ReHgCl₆ [R3]; DFT-HSE06; theoretical least direct gap 2.59 eV; density 4.04 g/cm³
Ag₂O₃ [Fdd2]; r²SCAN+rVV10; formation energy -0.09 eV/atom [lab value: formation enthalpy = 33.9 kJ/mol (298 K)]